Relaxed structures from a DFT study of a free-standing 1.79 nm thick (001) film of PtSi (Pnma); 24 atomic layers, both faces Si-terminated and cut 0.66 Å above the next Pt layer

They can include metastable forms, forms that only their symmetry keeps from distorting, and reference structures, such as a clean host or a free molecule. Many lattices were held, and may come from another functional.

A film (12 Pt and 12 Si atoms), relaxed in PBEsol:
24
Lattice="3.6133 0 0 0 5.6158 0 0 0 31.9" pbc="T T F"
Si 0.903 4.535 7.596
Pt 2.71 2.836 8.415
Pt 2.71 5.576 8.851
Si 0.903 1.691 9.428
Si 2.71 3.858 10.567
Pt 0.903 0.022 11.188
Pt 0.903 2.834 11.864
Si 2.71 1.03 12.476
Si 0.903 4.62 13.492
Pt 2.71 2.792 14.145
Pt 2.71 5.602 14.808
Si 0.903 1.803 15.449
Si 2.71 3.813 16.451
Pt 0.903 0.013 17.092
Pt 0.903 2.824 17.755
Si 2.71 0.996 18.408
Si 0.903 4.585 19.424
Pt 2.71 2.782 20.036
Pt 2.71 5.593 20.712
Si 0.903 1.757 21.333
Si 2.71 3.925 22.472
Pt 0.903 0.04 23.049
Pt 0.903 2.78 23.485
Si 2.71 1.081 24.304

A film (12 Pt and 12 Si atoms), relaxed in r2SCAN:
24
Lattice="3.6133 0 0 0 5.6158 0 0 0 31.9" pbc="T T F"
Si 0.903 4.554 7.488
Pt 2.71 2.817 8.37
Pt 2.71 5.551 8.779
Si 0.903 1.671 9.362
Si 2.71 3.856 10.507
Pt 0.903 0.036 11.155
Pt 0.903 2.849 11.822
Si 2.71 1.027 12.454
Si 0.903 4.614 13.456
Pt 2.71 2.767 14.139
Pt 2.71 5.578 14.789
Si 0.903 1.806 15.458
Si 2.71 3.809 16.442
Pt 0.903 0.038 17.111
Pt 0.903 2.849 17.761
Si 2.71 1.002 18.444
Si 0.903 4.589 19.446
Pt 2.71 2.767 20.078
Pt 2.71 5.58 20.745
Si 0.903 1.759 21.393
Si 2.71 3.944 22.538
Pt 0.903 0.065 23.121
Pt 0.903 2.799 23.53
Si 2.71 1.061 24.412
